DFT results

* clean (110) facet of W, reaction [C3H8N]* + Hf(NMe2)4 → NMe2* + [C3H8N]Hf(NMe2)3* (Hf(NMe2)4 = tetrakis(dimethylamido)hafnium) at a full inhibitor layer of trimethylamine (bound by NMe3 → C3H8N* + ½ H2; 3.4 per nm²), less one molecule per cell,, 1.48 nm² of surface per supercell: r2SCAN+rVV10 (remark: an unconfirmed saddle) q_B(reacting W, TS) from Bader charge analysis 0.36 e, q_B(reacting Hf, TS) from Bader charge analysis 2.42 e